First-principles data

HSE06 hybrid DFT run on Ba2SH2 (space group P-3m1, trigonal), pressurized to 6 GPa finished: calculated direct band gap = 3.088 eV